Simulation summary

## SrLa (P-3m1), on the lattice of CaLa
hybrid DFT (HSE06) results
density of states N(E) averaged over approximately E<sub>F</sub> ± 0.2 eV: 0.905 states/eV per atom

## BaSrCuZn (R3m)
DFT (r2SCAN) results
density of states N(E) averaged over approximately E<sub>F</sub> ± 0.2 eV: 0.832 states/eV per atom
orientationally averaged unscreened plasma frequency: 3.631 eV
ħω_p,ab: 3.805 eV
c-axis unscreened plasma energy: 3.254 eV
direction-averaged ρλ: 18.45 10⁻¹⁶ Ω m²
in-plane ρ<sub>0</sub> × λ (⊥ c): 16.88 10⁻¹⁶ Ω m²

## NiCu2Sn4 (C2/m), +2% uniaxial strain along [001]
DFT-PBEsol results
density of states N(E) averaged over approximately E<sub>F</sub> ± 0.2 eV: 0.369 states/eV per atom
strain energy per atom: 2.325 meV atom⁻¹
applied uniaxial stress (σ > 0 for tension): 1.836 GPa

## TaP (R3m)
hybrid DFT (HSE06) results
density of states N(E) averaged over approximately E<sub>F</sub> ± 0.2 eV: 0.335 states/eV per atom
avg. Fermi velocity v<sub>F</sub>: 4.511 10⁵ m/s